DFT results

At the PBEsol level, Mo₂MnVPt₄ (space group Cmmm) (using the Ta₂MnVPt₄ cell parameters) (remark: without LO-TO splitting) shows a highest-frequency Γ mode without LO–TO splitting of 237 cm-1.

At the PBEsol level, CsYSnCl₆ (space group P312) ((0001) in-plane biaxial strain of -1.5%) (remark: without LO-TO splitting) shows a highest-frequency Γ mode without LO–TO splitting of 253 cm-1.

According to PBEsol, K₂CdSnS₄ (space group I-42m) (P = 1.5 GPa) (remark: without LO-TO splitting) has a highest-frequency Γ mode without LO–TO splitting of 353 cm-1.

According to SevenNet-l3i5 (machine-learned potential), Be2HgZnSe4 (space group Cm) (remark: without LO-TO splitting) has a highest-frequency Γ mode without LO–TO splitting of 471 cm-1.

According to r²SCAN, LiNaMoO₄ (space group I-4) (remark: without LO-TO splitting) has a highest-frequency Γ mode without LO–TO splitting of 912 cm-1.

At the r²SCAN level, MnP-type platinum monogermanide (space group Pnma) (remark: without LO-TO splitting) shows a highest-frequency Γ mode without LO–TO splitting of 251 cm-1.

According to PET-OMat-S (machine-learned potential), potassium iodate (KIO₃) (space group Pmn2₁) (remark: without LO-TO splitting) has a highest-frequency Γ mode without LO–TO splitting of 759 cm-1.

At the PET-OMAD-S (machine-learned potential) level, TiIrRhIn (space group I-4m2) ((001) in-plane biaxial strain of -0.5%) (remark: without LO-TO splitting) shows a highest-frequency Γ mode without LO–TO splitting of 241 cm-1.

According to HSE06, Sc₃InAlN₅ (space group I4mm) (remark: without LO-TO splitting) has a highest-frequency Γ mode without LO–TO splitting of 808 cm-1.

According to MACE-MPA-0 (machine-learned potential), AlB6N4P3 (space group R3m) (remark: without LO-TO splitting) has a highest-frequency Γ mode without LO–TO splitting of 1074 cm-1.

At the SevenNet-0 (machine-learned potential) level, Mg₂CoSn (space group P6₃/mmc) (ε_[11-20] = -2%, uniaxial) (remark: without LO-TO splitting) shows a highest-frequency Γ mode without LO–TO splitting of 288 cm-1.

At the optPBE-vdW level, Ba₂LuPO₆ (space group Fm-3m) ((001) in-plane biaxial strain of +0.8%) (remark: without LO-TO splitting) shows a highest-frequency Γ mode without LO–TO splitting of 706 cm-1.

According to r²SCAN, AgAl₂O₃I (space group Cm) (remark: without LO-TO splitting) has a highest-frequency Γ mode without LO–TO splitting of 888 cm-1.

According to PBEsol, TaVNi₆ (space group Cmmm) (ε_[100] = +2%, uniaxial) (remark: without LO-TO splitting) has a highest-frequency Γ mode without LO–TO splitting of 281 cm-1.

At the r²SCAN level, Y3FeSb (space group Pm-3m) (remark: without LO-TO splitting) shows a highest-frequency Γ mode without LO–TO splitting of 166 cm-1.

According to HSE06, ScPdNi₄ (space group F-43m) (remark: without LO-TO splitting) has a highest-frequency Γ mode without LO–TO splitting of 362 cm-1.